According to r2SCAN+rVV10, CaC3Cl2 in P-3m1 has a calculated density of 2.16 g/cc, an energy relative to competing phases of 31 meV per atom, a crystal binding energy relative to isolated atoms of 6.03 eV/atom and a density of states at the Fermi energy of 0.00 per eV per atom.
At the r2SCAN level, perovskite LiNiH3 shows a calculated density of 3.43 g/cc, an energy relative to competing phases of -21 meV per atom, a crystal binding energy relative to isolated atoms of 2.93 eV/atom and a density of states at the Fermi energy of 0.14 per eV per atom.
At the r2SCAN level, KBaIr2Ge6 in P4mm shows a calculated density of 7.90 g/cc, an energy relative to competing phases of 60 meV per atom, a crystal binding energy relative to isolated atoms of 4.40 eV/atom and a density of states at the Fermi energy of 0.45 per eV per atom.
According to rev-vdW-DF2, As2Te3 (arsenic telluride) in C2 has a calculated density of 5.91 g/cc, an energy relative to competing phases of 64 meV per atom and a density of states at the Fermi energy of 0.14 per eV per atom. Experimentally, As2Te3 (monoclinic, C2/m) has a density of 6.25 g/cm³.